DFT-PBE run on HfMoO₅ (space group Pm, monoclinic), uniaxial [100] strain of -3% finished: V/N = 13.8 A^3/atom
DFT (LDA) run on TiBiO₃ (space group Pm3̄m, cubic) finished: V/N = 11.9 A^3/atom